| Compound | Symmetry | Case | Method | Remark | Result |
|---|---|---|---|---|---|
| bare W(110) surface | - | reaction HfCp(NMe2)3 → Hf(C5H5)(NMe2)2* + NMe2* (HfCp(NMe2)3 = (cyclopentadienyl)tris(dimethylamido)hafnium), lateral cell area 1.13 nm², under 10 Pa of gas | transition-state theory on optB88-vdW//r2SCAN+rVV10 | r2SCAN+rVV10 missed its lab check on sticking probabilities; crowded by its periodic images; the adsorbed molecule has a nearly broken bond; the product can fall back, so it assumes a further step that takes 1 s; with estimated vibrations | log10 of the net rate per site in s⁻¹, ignoring competing reactions (150 °C) -1.3; log10 of the net rate per site in s⁻¹, ignoring competing reactions (250 °C) 0.7; log10 of the net rate per site in s⁻¹, ignoring competing reactions (350 °C) 0.6; log10 of the net rate per site in s⁻¹, ignoring competing reactions (450 °C) 0.2 |
| alpha-Al2O3 | - | defect pair of carbon substituting for aluminum and an oxygen vacancy, charge 0, spin 1/2, about C1 symmetry, nucleus: Al with 6 O at 1.82 to 2.01 Å, 2.9 Å from the atom with the most spin | HSE06 | this charge is never the stable one; the isotropic part lacks core polarization | principal ²⁷Al hyperfine value (smallest in size) 13.1 MHz; principal ²⁷Al hyperfine value (middle in size) 13.5 MHz; principal ²⁷Al hyperfine value (largest in size) 18.3 MHz |
| gas-phase protonolysis TS for HfI4 + CH3OH → Hf(CH3O)I3 + HI | - | singlet reaction channel | ωB97X-D3(BJ) | - | Hf-I distance (breaking bond) 3.10 Å; Hf-I Mayer bond order (breaking bond) 0.40; H-O distance (breaking bond) 1.49 Å; H-O Mayer bond order (breaking bond) 0.16; Hf-O distance (forming bond) 1.98 Å; Hf-O Mayer bond order (forming bond) 0.88 |
| ZrO2:Al (Pca2₁, 6.25% cation-site substitution, 1.56% of O sites vacant for charge balance) | - | ε = -1% (biaxial), (001) film, Zr30Al2O63 SQS supercell, uniform P reversal along the tetragonal-mediated path | PBEsol | not checked against measurements | switching barrier 40.9 meV per formula unit; energy of the reversed state relative to the start, with the dopants left in place 38.1 meV per formula unit; spontaneous polarization (half the charge switched along c) 46.2 μC/cm² |
| HfF4 adsorbed on bare TiN(100) | - | coverage 0.86 per nm², intact | r2SCAN+rVV10 | - | deformation energy of the surface 0.63 eV; deformation energy of the adsorbate 2.86 eV; interaction energy of the deformed adsorbate and surface -6.56 eV; nonlocal dispersion term of the adsorption energy -0.48 eV; zero-point energy change on adsorption 0.03 eV; highest harmonic wavenumber of the adsorbate 523 cm-1 |
| β-Si3N4 | - | germanium substituting for silicon, 1×10²⁰ cm⁻³ defects in the -2 charge state, Ge displaced on relaxation into an interstitial–vacancy-like pair, without phonon–carrier scattering | r2SCAN + T-matrix and Boltzmann transport | this method missed its lab check on dopants that give free carriers; the defect's scattering is probably a little low; may not be converged in the phonon mesh; this method makes the pure crystal's conductivity far too high | lattice thermal conductivity at 300 K (perpendicular to c) 63.8 W/(m K); lattice thermal conductivity at 300 K (along c) 111 W/(m K) |
| bare Ru(0001) surface | - | band of the rock of CH3 bonded to Ru and Si (mixed with the rock of CH3 bonded to Si; the highest in wavenumber of 3 such; one mode per cell) at the reacting site before the step Cl* + SiMe3* → SiMe3Cl (earlier: SiMe3Cl dissociates at its bond to Cl), cell area 1.0 nm² | PBEsol | such values missed their lab check in r2SCAN+rVV10 | harmonic wavenumber 797 cm-1 |
| CH3CN* → CH2CN* + H* on Co/Si-terminated CoSi(100) | - | - | r2SCAN+rVV10//rev-vdW-DF2 | the same calculation in rev-vdW-DF2 missed its lab check; the slab's lower magnetic state isn't used | activation barrier from the adsorbed reactant 1.19 eV; energy of the transition state relative to the gas-phase reactant -0.33 eV |
| amorphous SiO2 with 4.1 OH per nm² | - | reaction [C2H3O2]* + HfCp(NMe2)3 → NMe2* + [C2H3O2]Hf(C5H5)(NMe2)2 (HfCp(NMe2)3 = (cyclopentadienyl)tris(dimethylamido)hafnium) at a full inhibitor layer of acetic acid (bound by AcOH + OH* → C2H3O2* + H2O; 3.4 per nm²), less one molecule per cell,, 1.45 nm² cell | ωB97M-V//r2SCAN+rVV10 | not checked against measurements; one patch of a glass that a learned potential made; the slab has a lower form | reaction energy (from the separated reactants to the adsorbed products) -1.11 eV |
| dissociative attachment (e + Rh(SiH3) → SiH3⁻ + Rh, gas phase) | - | - | ωB97M-V//ωB97X-D3(BJ) | not checked against measurements; a ground state's spin is unsure; an atom's spin-orbit lowering may be too small | thermochemical threshold energy at 0 K 1.47 eV |
| [Al(H2O)6]3+ + Cl- = [AlCl(H2O)5]2+ + H2O (aqueous) | - | - | r2SCAN-D4/SMD//B3LYP-D4 with 12 explicit outer waters | the same calculation in ωB97M-V/SMD missed its lab check; the method's mean absolute error on like measurements is 1.9 log units | log10 of the binding constant at 25 °C -5.3 |
| isolated N⁰–K⁰ atom pair | - | lowest electronic state found, unrestricted calculation | scalar-relativistic Hartree-Fock | unlike r2SCAN's | net number of unpaired spins (0.15 Å apart) 0.00; net number of unpaired spins (0.2 Å apart) 0.00; net number of unpaired spins (0.25 Å apart) 0.00; net number of unpaired spins (0.3 Å apart) 0.00 |
| GaN | No. 186 | ordered alloy with In substituting for 1 of 2 Ga atoms, wurtzite phase, neutral P3m1 GaInN2 cell with complete (0001) layers of In, sheared on the (10-10) plane in the [-12-10] direction, remaining stresses relaxed to zero | HSE06 on r2SCAN geometries | on a coarse k-mesh that may miss the band edges | band gap (from the highest filled to the lowest empty level, so zero if the guest adds carriers, at r2SCAN's highest stress) 1.06 eV |
| CHCHCHCHCH/TaSi2(10-12) (Si-terminated) | - | - | r2SCAN+rVV10//rev-vdW-DF2 | the same calculation in rev-vdW-DF2 missed its lab check | formation energy (against CH4(g) and H2(g)) 5.58 eV |
| fluorine incorporated in place of oxygen in the amorphous Ga2O3 network | - | O site originally coordinated by three Ga at 1.81, 1.89 and 1.90 Å, Fermi level at the CBM, relative to ½F2 and ½O2 | HISS | a learned potential made the glass; not checked against measurements; one site in one model | formation energy (charge +1) 0.88 eV |
| reaction ZrH2F(g) + e⁻ → ZrH2(g) + F⁻(g) | - | - | r2SCAN-D4//ωB97X-D3(BJ) | not checked against measurements | thermochemical threshold energy at 0 K 3.57 eV |
| an isolated pair of neutral Rh and Os atoms | - | lowest electronic state found, the interaction energy over the bare nuclei's repulsion | scalar-relativistic r2SCAN | not checked against measurements | screening function (0.9 Å apart) 0.00729; screening function (1 Å apart) 0.00483 |
| monoclinic ZrO2 | P21/c | Si on Zr's site | r2SCAN with HSE06 band edges | the host's gap may be too narrow; the carriers probably lie mostly on the host's atoms | transition level above valence band (0/-1) 4.62 eV; transition level below conduction band (0/-1) 0.58 eV |
| a-Al2O3-coated a-InGaZnO4 | - | Al atom (bonded to 1 F at 1.73 Å and 3 O at 1.74 to 1.75 Å; bonded to the added F; 3.7 Å into the amorphous Al2O3 from the interface) at an O vacancy with added F (charge +1; 2.3 Å into the amorphous Al2O3 from the interface) in a stack | r2SCAN ΔSCF on HSE06 geometries | atoms' shifts narrowly missed their lab check; one small model of the interface; the frozen core made Al's shifts 12% off in test molecules | core-level Al 2p binding-energy shift (relative to the same atom without the defect) 0.69 eV |
| wurtzite Al0.67Sc0.33N doped with 16.7% Ga on the cation sites | - | (0001) film, -2% biaxial strain, one Al24Sc16Ga8N48 SQS, lowest-barrier unconstrained switching path found, 48 f.u. | r2SCAN | not checked against measurements | switching barrier 72.7 meV per formula unit |
| amorphous InGaZnO4 of low density (5.24 g/cm³) | - | O atom (neighbours Ga at 1.90 Å (which has 4 O), Ga at 1.96 Å (3 O), Ga at 1.99 Å (4 O); 2.03 Å from the defect) at an O vacancy (charge 0; the missing O was bonded to 2 Ga and 1 Zn; nearest metals Ga at 1.7 Å, Ga at 1.8 Å, Zn at 1.9 Å, Zn at 2.9 Å and Zn at 3.6 Å) | LAK ΔSCF on r2SCAN geometries | not checked against measurements; a learned potential made the glass | core-level O 1s binding-energy shift (relative to its element's mean in the defect-free film) 0.48 eV |
| heterostructure of monolayer SnSe2 on polar monolayer CuInP2Se6 | - | √3×√3 on 1×1 cells, rotated by 30°, the polar layer strained to fit, as the polar layer's dipole switches from away from SnSe2 to toward it | HSE06-D3(BJ) on r2SCAN+rVV10 geometries | not checked against measurements | change in the electrostatic potential step (vacuum above minus below) 0.699 V |
| orthorhombic Pca2₁ HfO2 | - | in-plane cell vectors of the polar phase's (101) plane scaled by -2% biaxial strain, own orientation of lowest energy | LDA | not checked against measurements | energy relative to the polar Pca21 film 0.0 meV per formula unit |
| diamond-cubic Ge | Fd-3m | interstitial Zn | DD-RSH-CAM | an unsure finite-size correction; a lower state may be missing; spin-orbit coupling matters here, and is left out; this method missed its lab check | transition level above valence band (+1/0) 0.43 eV; transition level below conduction band (+1/0) 0.28 eV |
| gas-phase dissociation Ru(allyl)Br⁻ → RuBr + allyl⁻ | - | - | ωB97M-V//ωB97X-D3(BJ) | not checked against measurements; unsure, as CCSD(T) disagrees | dissociation energy at 0 K 4.20 eV |
| gas-phase reaction [BH2Me]2 → 2 BH2Me | - | - | a collision-limit estimate on CCSD(T)//PBE0-D3(BJ) | not checked against measurements | log10 of an upper bound on the high-pressure rate constant in s⁻¹ (200 °C) 4.8; log10 of an upper bound on the high-pressure rate constant in s⁻¹ (300 °C) 7.4; log10 of an upper bound on the high-pressure rate constant in s⁻¹ (400 °C) 9.1 |
| h-BN-like Ga0.75Sc0.25N with 16.7% La substitution on the cation sublattice, layers constrained to be planar | - | relaxed lattice parameters and positions (zero stress), one Ga28Sc12La8N48 SQS, no configurational averaging | HSE06 on r2SCAN+rVV10 geometries | this method missed its lab check | calculated band gap (counting any defect levels) 2.21 eV |
| gas-phase AlF2(NH2) fragmenting into AlF(NH2) and atomic fluorine | - | - | B2GP-PLYP-D3(BJ)//ωB97X-D3(BJ) | not checked against measurements | bond dissociation energy at 0 K 6.74 eV |
| gaseous NbCl5(AsH3)⁻ | - | doublet, anion of: (arsine)pentachloroniobium | ωB97X-D3(BJ) | - | largest Cl-Nb-Cl angle 173 degrees |
| gas-phase protolysis Ir(acac)(CO)2 + H2O2 → Ir(OOH)(CO)2 + Hacac | - | Hacac: acetylacetone (enol), acac: acetylacetonate | PW6B95-D3(BJ)//ωB97X-D3(BJ) | the same calculation in ωB97M-V missed its lab check on activation energies; the saddle lies below the separated products; part of the path wasn't followed, so the barrier may be higher | activation enthalpy at 298 K (from separated reactants, singlet path) 42.9 kJ/mol |
| interstitial H in amorphous In-Zn-O with an In/Zn atomic ratio of 2/1 | - | total charge -1, r(H–In)₁ = 1.99 Å, r(H–In)₂ = 2.06 Å, r(H···O) = 2.58 Å to the nearest O | r2SCAN | a learned potential made the glass; this method's wavenumbers just missed their lab check | highest harmonic wavenumber of H 1160 cm-1; Bader charge of H -0.48 e |
| clean Si(111)-2×2 with adatoms | - | reaction AsH3(g) → AsH2* + H* (dissociative adsorption; AsH2 goes to the Si adatom and H to the Si rest atom) at an adatom and the nearest rest atom (bare Si and bare Si), 1.54 nm² cell | r2SCAN+rVV10 | this method missed its lab check on barriers | activation barrier (from the adsorbed state) 0.07 eV; transition-state energy (relative to the separated reactants) -0.24 eV; reverse barrier 1.88 eV |